Task: estimate the r2SCAN result for a Ga atom (with a share of the trapped electrons; neighbours O at 1.88, 1.90 and 1.95 Å; nearest metal In at 2.70 Å; 4.09 Å from the defect) at interstitial H (charge -1; as a hydroxyl; nearest metals Ga at 2.3 Å, Ga at 2.5 Å, In at 2.6 Å, Ga at 2.6 Å and In at 2.9 Å) in amorphous InGaO_x (In/Ga = 1/1) (remark: such values missed their lab check; a learned potential made the glass; metals trap two of the electrons, and in HSE06 such forms are almost never as stable as charge +1; includes a lasting rearrangement of the glass).
Answer: ⁷¹Ga quadrupole coupling C_Q (eQV_zz/h) -14.5 MHz and asymmetry parameter η of the electric field gradient tensor 0.73